| Formula | Space group | System | Theory | Remark | Result |
|---|---|---|---|---|---|
| BaTiPN | #129 | - | MACE-MPA-0 (machine-learned potential) | - | volume 20.4 Å³/atom |
| 211 MAX phase Nb₂AlC | - | Sb incorporated on the Al sublattice (Sb_{Al}), 1 in 8 | r²SCAN | - | lattice constant a 3.123 Å; lattice constant c 13.92 Å; mean distance from the doped site to its 12 nearest neighbours 3.009 Å; change in volume per atom 0.969 % |
| Mg₂CdZnO₄ | #65 | - | PBEsol | doubtful | hole mass (harmonic mean over directions) 0.678 m_e |
| LaCo₂AsN | #63 | - | r²SCAN | - | density of states within about 0.2 eV of the Fermi level 0.587 states/eV per atom; spin polarisation near the Fermi level -22.73 %; largest spin moment on one atom 1.436 μB |
| PtCuAl₆ | #123 | neutral Al-on-Pt antisite (Al_{Pt}), 32-atom cell, from the pure elements | SevenNet-0 (machine-learned potential) | - | defect formation energy 2.87 eV |
| Ba₃La₃As₂PSe₃ | #8 | - | PBEsol | - | longitudinal speed of sound in a polycrystal 4.142 km/s; transverse speed of sound in a polycrystal 2.368 km/s; elastic Debye temperature 248.3 K |
| ordered Cd₀.₂₅Zn₀.₇₅Te | #160 | In incorporated on the Cd sublattice (In_{Cd}), 1 in 4 | SevenNet-l3i5+D3(BJ) (machine-learned potential) | - | substitution energy -0.01 eV |
| ordered Hf₀.₈Ti₀.₂N | #87 | (110)-oriented surface, 19.9 Å film | r2SCAN+D3(BJ) | - | theoretical band gap 0.00 eV |
| NpPd₂Si₂ | #139 | (100)-oriented surface, 6.0 Å film | r²SCAN | not the ground state | net moment 0.84 μB/atom |
| Ta₄Nb₃ | #166 | - | r²SCAN | - | lattice constant a 4.676 Å; lattice constant c 19.99 Å; density 13.19 g/cm³; mean distance to the nearest neighbour 2.836 Å; shortest distance between two atoms 2.816 Å |
| Ta₅WAl₂C₄ | #164 | - | r²SCAN | - | lattice constant a 3.081 Å; lattice constant c 19.13 Å |
| Cs₂Rb₂K₄Pd₃PtTe₈ | #1 | - | r²SCAN | doubtful | mean electron mass 0.51 m_e |
| Sc4RhAu2Ag | R-3m | (10-10) surface, 5.4 Å film | r2SCAN+SOC | - | density of states within about 0.2 eV of the Fermi level 0.798 states/eV per atom |
| ZrAgAl | - | slab model of the (001) surface, about 11 Å thick (on the ordered crystal's own axes), with Hg for the outermost Ag | optB86b-vdW | - | work function 4.46 eV |
| CdPbAsSb | Cm | - | PBEsol | - | volume 32.2 Å³/atom |
| W₂TiMoTe₈ | #156 | - | rev-vdW-DF2 | - | density of states within about 0.4 eV of the Fermi level 0.248 states/eV per atom |
| Pb₅S₂SeTe₂ | #12 | (010)-oriented surface, 4.4 Å film | PBEsol | - | theoretical band gap 1.27 eV |
| MnBiO₄ | #141 | - | PBEsol+DMFT | - | largest lasting moment of a d shell in the paramagnet 1.837 μB; largest instantaneous moment of a d shell 2.329 μB |
| KHS | Cmcm | (100) surface, 7.0 Å film | PBEsol | - | surface energy 0.20 J/m2 |
| BaCu₄As₂ | #166 | - | PBEsol | - | density of states within about 0.2 eV of the Fermi level 0.291 states/eV per atom |
| Na₄SnSe₄ | #114 | - | PBEsol | - | volume 26.6 Å³/atom |
| CdSbO2Cl | P21/m | (110) surface, 9.9 Å film | HSE06 | - | electron affinity 3.41 eV |
| Ag5Sn | C2/m | - | WC | - | energy of formation -0.02 eV/atom |
| SrMgSn | Pnma | (001) surface, 4.4 Å film | SevenNet-l3i5 (machine-learned potential) | - | surface energy 0.51 J/m2 |
| Rh₂In₂Sn | #127 | (100)-oriented surface, 3.5 Å film | rev-vdW-DF2 | - | density of states within about 0.2 eV of the Fermi level 0.817 states/eV per atom |
| ZnAl4GeN6 | Cm | - | HSE06 | - | theoretical widest gap near the Fermi level 4.341 eV; theoretical gap between filled and empty levels 4.341 eV |
| Gd3YO6 | R-3 | Ti substituting for Y (site 2 of 2), 1 in 4 | r²SCAN | doubtful: the run may have ended in a false, metastable or unconverged electronic or spin state | substitution energy 2.54 eV |
| SiSbSe₃ | #148 | 2D form, 1 layer | HSE06+D3 | - | theoretical smallest direct gap 2.144 eV; hole mass (harmonic mean over directions) 0.621 m_e |
| Na₂BiInSe₄ | #10 | - | PBEsol | - | shear modulus (Hill average) 22.93 GPa; Young's modulus (Hill average) 57.55 GPa; Poisson's ratio (Hill average) 0.255 |
| Hf₂Ta₂CN₃ | #164 | (112̄0)-oriented surface, 4.6 Å film | AM05 | - | density of states within about 0.2 eV of the Fermi level 0.658 states/eV per atom |
| Zr₃Hf₂TiGeSi₂ | #38 | - | r²SCAN | - | energy of formation -0.78 eV/atom |
| Ti2MnIr2CoAl2 | P-4m2 | - | SOGGA | - | density of states within about 0.4 eV of the Fermi level 0.602 states/eV per atom; largest spin moment on one atom 0.001 μB |